Calculated properties

Q: What does RPBE on r2SCAN geometries give for the recoil ejection of AlF3 from the surface of fluorinated α-Al2O3(1-102) with 8.2 terminal F and 8.2 bridging F per nm² (AlF3 with its shared ligands kicked outward normal to the surface, its Al bonded to 3 surface O atoms and its F atoms making 4 bonds to surface Al, Al 1.57 Å under the uppermost atom, 1.22 nm², 0 K) (remark: not checked against measurements)?
A: The ΔE for removal of neutral AlF3 to infinity (all atoms frozen) is 8.68 eV.

Q: What does RPBE//r2SCAN+rVV10 give for the etch step (*O)3Si(OH) + H2O(g) + H2O(g) → (*O)2Si(OH)2 + *OH + H2O(g) (H2O breaking the Si-O back bond, with a second H2O as the proton's relay) on a-SiO2 (1.4 free OH nm⁻²) (four-coordinate Si site, Si-O = 1.62/1.64/1.64/1.66 Å in the initial state, 1.66 Å bond dissociates, 1.45 nm² periodic cell) (remark: r2SCAN+rVV10 missed its lab check on barriers; a higher saddle may lie on the way; one patch of a glass that a learned potential made; one site of one small amorphous model; the barrier may be largely the molecule's release from another site; the surface is metastable, as it has a lower form)?
A: The activation energy Ea with respect to the adsorbed reactant state is 1.75 eV, the saddle-point energy relative to the separated-reactant asymptote is 0.81 eV and the backward activation energy Ea,b (adsorbed products as reference) is 2.14 eV.

Q: What does DFT-PBEsol give for (Mg, Mo) co-doped layered hexagonal GaN with 25% Mg and 8.33% Mo on the cation sites, layers held flat (stress-free, Ga32Mg12Mo4N48 SQS supercell, one configuration) (remark: not checked against measurements; an electronic state is unsure; a structure has almost no gap, so the k-mesh may be too coarse)?
A: The energy difference from the wurtzite phase, E − E_wurtzite is 236.5 meV per formula unit.

Task: estimate the DFT-r2SCAN result for an O atom (bonded to 2 In and 2 Ga; 3.86 Å from the defect) at interstitial H (charge +1; as a hydroxyl; nearest metals Ga at 2.4 Å, Zn at 2.4 Å, Ga at 2.9 Å, Zn at 3.0 Å and In at 3.3 Å) in amorphous phase of In-Ga-Zn-O with 2:1:2 cation stoichiometry (remark: such values missed their lab check; a learned potential made the glass).
Answer: ¹⁷O QCC (C_Q) 1.85 MHz and ηQ 0.29